First-principles data

CaBi12BeTe21 (R3, #146) by vdW-DF-cx → density 7.47 g/cm³, energy above competing phases 55 meV/atom, states at Fermi level 0.47 per eV per atom